Calculated properties

NaLiUF6 in P4_2nm, no. 102 by r²SCAN+U => E_hull 78 meV/atom, density 4.97 g/cm³
Tl2PaSn2S6 in C2/m, no. 12 by r²SCAN+rVV10 => ⟨V_Bader⟩(Tl) 31.5 Å3, ⟨V_Bader⟩(Pa) 19.0 Å3, ⟨V_Bader⟩(Sn) 20.0 Å3, ⟨V_Bader⟩(S) 29.7 Å3
Au3Ga2Bi in Pmmn, no. 59 by r²SCAN => Vzz(Ga) -7.88 ×10²¹ V/m², Ga quadrupolar asymmetry parameter ηQ 0.91, magnitude of the Ga quadrupole coupling constant 32.6 MHz, highest nuclear quadrupole resonance frequency of gallium 18.4 MHz, Vzz(Bi) 28.3 ×10²¹ V/m², Bi quadrupolar asymmetry parameter ηQ 0.25
ScHf2AuN in P4/mmm, no. 123 by r²SCAN => plasma frequency ωp 3.32 eV, square root of the mean-square Fermi velocity 4.76 ×10⁵ m/s, ρ0λ product 22.4 ×10⁻¹⁶ Ω m², lowest free-carrier plasma energy 2.57 eV, maximum Drude plasma frequency 3.64 eV, ρλ product along the best axis 18.9 ×10⁻¹⁶ Ω m²
Ti3VGa2N2 in P3m1, no. 156 by r²SCAN => plasma frequency ωp 2.57 eV, square root of the mean-square Fermi velocity 2.88 ×10⁵ m/s, ρ0λ product 23.3 ×10⁻¹⁶ Ω m², lowest free-carrier plasma energy 1.42 eV, maximum Drude plasma frequency 2.98 eV, ρλ product along the best axis 18.2 ×10⁻¹⁶ Ω m²
Ca3MgRh in C2/m, no. 12 by r²SCAN => average Bader charge of Ca 1.18 e, average Bader charge of Mg -0.47 e, average Bader charge of Rh -3.05 e
Ti2RhAl3 in P6_3/mmc, no. 194 by r²SCAN => free-carrier plasma energy without interband screening 2.51 eV, minimum Drude plasma frequency over polarization directions 2.25 eV, lowest plasmon energy 18.03 eV, plasmonic FOM (−Re ε/Im ε) at 633 nm 0.13, solar absorptance of an opaque sample 43 %, visible light transmittance of a 10 nm film 25 %
FeV(PO4)2F2 in P-1, no. 2 by r²SCAN+U => n(Fe 3d) per atom summed over filled states 5.6, centre of gravity of the occupied Fe 3d states with respect to the top of the valence band -5.87 eV, n(V 3d) per atom summed over filled states 2.8, centre of gravity of the occupied V 3d states with respect to the top of the valence band -4.58 eV, n(P 3p) per atom summed over filled states 1.0, centre of gravity of the occupied P 3p states with respect to the top of the valence band -5.14 eV
Ba3Zn2Ge4 in C2/m, no. 12 by r²SCAN => real part of the dielectric function at 633 nm 8.1, ε″(633 nm) 16
Cu2CdIn2Se5 in Cm, no. 8 by HSE => calculated smallest direct gap 0.61 eV, calculated band-gap energy (incl. SOC) 0.57 eV, calculated smallest direct gap including spin–orbit coupling (SOC) 0.57 eV
RbScPb in P4/nmm, no. 129 by r²SCAN => minimum Sc–Pb interatomic distance 2.97 Å, minimum Rb–Pb interatomic distance 3.89 Å
K3InP2 in Ibam, no. 72 by r²SCAN+rVV10 => average Bader charge of K 0.75 e, average Bader charge of In 0.76 e, average Bader charge of P -1.51 e
fcc Fe in Fm-3m by r²SCAN => closest Fe–Fe contact distance 2.58 Å
WMoTeS3 in P3m1 by r²SCAN+rVV10 => 450 nm reflectance 44 %, 550 nm reflectance 39 %, 633 nm reflectance 39 %, 650 nm reflectance 39 %
Pb2CdTeO6 in C2/c, no. 15 by r²SCAN shifted to the HSE06 gap => RI at 589 nm (vibration direction 3° from a) 2.29, index of refraction for b-polarized light (589 nm) 2.30, 589 nm index of refraction with vibration direction nearly normal to (001) 2.31
Ti4TaB6 in Cmmm, no. 65 by r²SCAN => CIE 1976 lightness 76, a* 0.00, color parameter b* 3, C* (CIELAB color) 3
RbNiIO6 in P312 by r²SCAN => n(Rb 4p) per atom summed over filled states 6.0, centre of gravity of the occupied Rb 4p states with respect to the top of the valence band -8.06 eV, n(Ni 3d) per atom summed over filled states 8.0, centre of gravity of the occupied Ni 3d states with respect to the top of the valence band -2.63 eV, n(I 5p) per atom summed over filled states 1.4, centre of gravity of the occupied I 5p states with respect to the top of the valence band -6.05 eV
LaPd8Al4 in I4/mmm, no. 139 by r²SCAN => atomic volume 16.1 Å3/atom
C6H4CdN2O4S3 in P2_12_12_1, no. 19 by HSE => calculated smallest direct gap 4.11 eV, calculated band-gap energy (incl. SOC) 3.95 eV
CaAg2MnBr6 in R-3 by HSE => calculated smallest direct gap 4.13 eV
Cu3NiS4 in I-42m, no. 121 by r²SCAN => imaginary part of the dielectric constant due to interband transitions at 3 eV 2.7, imaginary part of the dielectric constant due to interband transitions at 5 eV 1.7
K2PdP2 in Cmcm, no. 63 by r²SCAN+rVV10 => electron effective mass along the a axis 0.66 mₑ, effective electron mass in the c direction 3.2 mₑ, electron effective mass along b 6.2 mₑ
CaLa2N in P-3m1, no. 164 by r²SCAN+rVV10 => μ_0M_s 0.088 T, electron spin polarisation at εF -41 %
LaBi3O4Cl4 in Amm2, no. 38 by r²SCAN => atomic volume 19.2 Å3/atom